{"compound": "monoclinic AgZnGaTe3", "space_group": "Cm", "system": "antisite Ga on the Zn sublattice", "method": "the study of a defect in DD-RSH-CAM (with r2SCAN+rVV10's lattice and size correction)", "DD-RSH-CAM donor ionization energy [eV]": 0.10, "defect acceptor ionization energy EA − EV from DD-RSH-CAM [eV]": 1.19, "distance of the deepest charge transition level from the closer band edge, calculated with DD-RSH-CAM [eV]": 0.10}
{"compound": "cubic NdCu4Ag", "space_group": "F-43m", "system": "neutral Cu vacancy defect", "method": "r2SCAN+rVV10", "remark": "4f moments left out", "change in net magnetic moment per vacancy [Bohr magnetons]": 0.00}